Cu2Ni2Co [P-3m1, #164] by EAM (force field) → bulk elastic modulus 148 GPa
CrCu5As [P4/mmm] by GGA-PBEsol (remark: not the ground state; doubtful) → MAE per atom (> 0 for easy axis) -0.012 meV atom⁻¹
Zn7CdS7Se [P3m1, #156] by optB88-vdW → volume per atom 21.5 A^3/atom
AlAu5Mn [P4/mmm, #123] by TM → magnetic moment 0.00 Bohr magnetons per atom
alpha-O [C2/m, #12], +2% uniaxial strain along [010] by r2SCAN+rVV10 (remark: doubtful: a reported test of magnetic order or of stability may not show what is said of it) → magnetic moment 1.00 Bohr magnetons per atom
C4H4FN3O [P21/c], at 6 GPa by LDA (remark: doubtful) → electron effective mass m* 2.99 m₀
Zr3Hf2N4 [P-3m1, #164], at 6 GPa by r²SCAN → volume per atom 12.9 A^3/atom
LiPd8 [I4/mmm, #139] by r²SCAN → elastic constant C33 202.6 GPa, elastic constant C44 78.78 GPa, VRH Poisson's ratio 0.350, longitudinal sound velocity v_l (polycrystalline) 4.644 km/s, polycrystalline transverse sound velocity 2.232 km/s, θ_D from elastic constants 305.6 K
SnCu6 [R-3m, #166] by GGA-PBEsol → volume per atom 12.9 A^3/atom
AlCoPt [C2/m, #12] by GGA-PBEsol → bulk elastic modulus 207 GPa
Rb2Hg3Ti2S8 [P-1], on the lattice of Rb2Hg3Sn2S8 by r²SCAN → average nearest-neighbor distance ⟨d_NN⟩ 2.471 Å, average distance from the Ti site to its 4 nearest neighbors 2.281 Å
Pb2Cs4Cl4IBr3 [Amm2, #38] by HSE → spectral reflectance at 589 nm 9.473 %, refractive index at 589 nm 1.889, Im(ñ) at 589 nm 0.000, refractive index at 193 nm 1.738